Simulation summary

compound  space group  system  theory  remark  surface energy per unit area [J/m2]
Nb4V3Mn11  P4/mmm  (112) surface  r2SCAN meta-GGA  -  2.14
MnPdGe(201) slab  Pnma, No. 62  -  r2SCAN meta-GGA  -  1.22
CdBeSe2(010) slab  Pna21, No. 33  -  r2SCAN meta-GGA  -  0.37
BaB3C2N  Cmcm  (001) surface  r2SCAN meta-GGA  -  0.81
TiVN2(100) slab  Fd-3m, No. 227  -  r2SCAN meta-GGA  -  1.50
Be4SiN4(10-11) slab  P63mc, No. 186  -  r2SCAN meta-GGA  may be polar  1.99
NbP(110) slab  I41md, No. 109  -  r2SCAN meta-GGA  -  2.30
LiHg2Ni4AlO8(110) slab  P2/m, No. 10  -  r2SCAN+U  -  1.13
Mg3Nb15Sn2(111) slab  P-4m2, No. 115  -  r2SCAN meta-GGA  -  2.00
Th2HfO6  P21/c  (31-1) surface  r2SCAN meta-GGA  -  0.92
CaScCCl(21-30) slab  P63mc, No. 186  -  r2SCAN meta-GGA  -  0.96
PrH3(11-1) slab  C2/m, No. 12  -  DFT (PBEsol)  -  0.72
YBiO4(111) slab  P2/c, No. 13  -  r2SCAN meta-GGA  -  1.01
K3BiO4(10-1) slab  P2/c, No. 13  -  r2SCAN meta-GGA  -  0.36
V2Sn  I4/mmm  (211) surface  r2SCAN meta-GGA  -  1.76
tetragonal tungsten bronze Sr3Nb5O15(110) slab  -  -  r2SCAN meta-GGA  -  1.10